DFT (PBEsol) predicts that TaMo2CrO6 (R3) (remark: doubtful) has a N(E) within ~0.2 eV of EF of 0.377 states/eV per atom, a DOS spin polarization near EF of -13.07 %, a modulus of rigidity (Hill average) of 86.83 GPa, a Young's modulus (Voigt–Reuss–Hill average) of 231.4 GPa, an elastic stiffness coefficient c11 of 265.8 GPa and an elastic stiffness coefficient c12 of 170.8 GPa.
B3PW91 gives rock salt BaTe (at 2 gigapascals) a computed direct gap Eg,dir of 2.848 eV.
DFT (PBEsol) predicts that TaV2MoSe6 (R3) (at 5 gigapascals) has a N(E) within ~0.2 eV of EF of 0.667 states/eV per atom, a DOS spin polarization near EF of 24.88 % and a maximum atom-resolved spin moment of 0.855 Bohr magnetons.
AM05 predicts that ordered InP0.2As0.6Sb0.2 (R3m) has a computed bandgap of 0.00 eV.
PET-OMAD-S (machine-learned potential) gives Lu3GeS2 (P-3m1) (remark: without LO-TO splitting) a highest optical phonon frequency at Γ of 274 cm⁻¹.
DFT (PBEsol) gives ordered Ta0.5Nb0.5WC (Pm) a N(E) within ~0.4 eV of EF of 0.381 states/eV per atom.
MGGAC gives LiInS2 (P3m1) an electron effective mass of 0.64 m0.
MS0 predicts that HfTi2Mo (Immm) has a N(E) within ~0.2 eV of EF of 1.075 states/eV per atom and a Fermi-surface average of vF of 3.104 10⁵ m/s.
LAK gives ordered Sr0.25Ca0.75S (R-3m) a computed direct gap Eg,dir of 3.794 eV.
AM05 predicts that InHgBi2As2 (Pm) (in the CdHgBi2As2 lattice) has a N(E) within ~0.2 eV of EF of 0.445 states/eV per atom.
DFT (r2SCAN) predicts that MgAgScTe3 (Cm) has a formation energy per atom of -0.87 eV per atom.
DFT (PBEsol) gives InAl5Sb6 (C222) (remark: without LO-TO splitting) a highest optical phonon frequency at Γ of 327 cm⁻¹.
PBEsol+DMFT gives PtNiGa (P6_3/mmc) a computed bandgap of 0.00 eV.
hybrid DFT (HSE06) predicts that Ba2CuO2I (R-3m) has a computed direct gap Eg,dir of 3.766 eV.
DFT (r2SCAN) gives LaNiO4 (P-1) (uniaxial [001] strain of +2%) a maximum atom-resolved spin moment of 0.803 Bohr magnetons, an E(ε) − E(0) of 1.938 meV/atom and a uniaxial normal stress (compression negative) of 2.557 GPa.
r²SCAN+rVV10 predicts that MgCrO4 (P2_1/c) has an electron effective mass of 4.15 m0.
DFT (PBEsol) gives ordered Sc0.5In0.5N (R3m) an elastic stiffness coefficient c13 of 90.63 GPa, an elastic stiffness coefficient c33 of 228.3 GPa, an elastic stiffness coefficient c44 of 35.02 GPa, a Voigt-Reuss-Hill Poisson ratio ν_VRH of 0.354, a speed of sound (longitudinal, polycrystalline) of 6.202 km s⁻¹ and a transverse elastic wave velocity in the polycrystal of 2.946 km s⁻¹.
PET-OMat-S (machine-learned potential) gives W2Mo2Ru3Pt (Cmm2) (remark: without LO-TO splitting) a highest optical phonon frequency at Γ of 236 cm⁻¹.
DFT (LDA) gives LaLuNiCu (Amm2) a N(E) within ~0.2 eV of EF of 0.773 states/eV per atom and a Fermi-surface average of vF of 3.203 10⁵ m/s.
DFT (PBEsol) gives ordered Mg0.25Zn0.25Cd0.25Hg0.25Se (I-4) a directional harmonic mean hole mass ⟨1/mh*⟩⁻¹ of 0.183 m0, a modulus of rigidity (Hill average) of 17.22 GPa, a Young's modulus (Voigt–Reuss–Hill average) of 46.65 GPa, a highest Gamma-point phonon wavenumber of the calculated cell of 272.8 cm⁻¹, an enthalpy of mixing ΔH_mix from the I-42m end members Mg2CdHgSe4 and Zn2CdHgSe4 of 0.414 meV/atom and a Voigt-Reuss-Hill Poisson ratio ν_VRH of 0.354.
DFT (PBEsol) gives BaMoF6 (R-3) a compression modulus of 27 GPa.
B3LYP predicts that ordered Ge0.125Si0.875 (R3m) has a computed direct gap Eg,dir of 2.513 eV.
DFT (r2SCAN) predicts that RuCuGa (P4/nmm) has a V/N of 13.1 Å³/atom.
DFT (PBEsol) gives TiCo2Si (Fm-3m) a lowest Γ-point phonon frequency excluding acoustic modes (imaginary reported as negative) of 225.2 cm⁻¹.